{"formula": "dicobalt hexacarbonyl tert-butylacetylene adsorbed on amorphous InGaZnO4 with 6.9 OH per nm²", "case": "molecular adsorption, coverage 0.43 nm⁻²", "xc": "r2SCAN+rVV10", "remark": "one small patch, and a learned potential made the glass; the surface is metastable, as it has a lower form", "q_ads (Bader, net) [e]": -0.01, "VL shift upon adsorption [eV]": 0.04}